BSi2As (I-42d)
functional: PET-MAD-S 1.6 (machine-learned potential)
Hill-averaged shear modulus GH: 76.38 GPa
VRH Young's modulus: 185.0 GPa
elastic constant C11: 180.8 GPa
elastic constant C12: 65.90 GPa
elastic constant C13: 71.01 GPa
elastic constant C33: 182.4 GPa

Ni4Si (Cmmm)
functional: PET-OMat-S (machine-learned potential)
heat of formation: -0.19 eV/atom

Zn4Au4LuYMg2 (P2/m), SL with (m, n) = (1, 1)
functional: SevenNet-l3i5 (machine-learned potential)
heat of formation: -0.56 eV/atom

ScMg2N (R-3m)
functional: HISS+SOC
calculated energy gap: 0.00 eV

In2Sc6CN (P4/mmm), SL with (m, n) = (2, 2)
functional: mBEEF
remark: doubtful: it includes the strain energy of another functional's geometry
heat of formation: -1.01 eV/atom

YLuAg2Te4 (P-3m1), 1 + 1 superlattice
functional: hybrid DFT (HSE06)
heat of formation: -1.08 eV/atom

Ga2SeS (P63mc)
functional: rev-vdW-DF2
atomic volume: 23.4 Å^3/atom

Bi2Pt2Rb3CsSb2 (Amm2), SL with (m, n) = (1, 1)
functional: DFT (r2SCAN)
atomic volume: 38.1 Å^3/atom